{"formula": "clean Ge(001)-(2×1) apart from the reaction site", "case": "reaction SiH2Cl* → SiH2* + Cl* (decomposition of an adsorbed fragment; the group's Cl moves to a surface Ge atom that is three or more bonds from its site, and its Si atom bonds to a surface Ge atom that is two bonds from its site) at the two atoms of one dimer (Ge-SiH2Cl and Sn-Cl), 2.56 nm² cell", "xc": "HSE06-D3(BJ)//r2SCAN+rVV10", "remark": "not checked against measurements", "reaction energy (to the product, at the best site found) [eV]": 0.06}
{"formula": "reaction Ti(N(CH3)2)2* → Ti(N(CH3)2)* + N(CH3)2* on Si-terminated C49-TiSi2(021) (axes a < c < b)", "xc": "optB88-vdW//rev-vdW-DF2", "remark": "this method puts whole depositions too far uphill", "reaction energy (each species adsorbed separately) [eV]": -0.27}
{"formula": "the reaction cyclo[CH(SiCl)CHCHCHCH]* → (Cp)* + SiCl* on Si-terminated TiSi(210) (axes b < c < a)", "xc": "optB88-vdW//rev-vdW-DF2", "remark": "not checked against measurements", "reaction energy (each species adsorbed separately) [eV]": -0.22}
{"formula": "a-SiO2 (4.1 OH/nm²)", "case": "reaction O-H* + AsH3 → O-AsH2* + H2, 1.45 nm² cell", "xc": "HSE06-D3(BJ)//r2SCAN+rVV10", "remark": "not checked against measurements; one patch of a glass that a learned potential made; the slab has a lower form", "reaction energy (from the separated reactants to the adsorbed products) [eV]": 0.20, "reaction energy (from the separated reactants to the separated products) [eV]": 0.31, "desorption energy of the gaseous product [eV]": 0.11}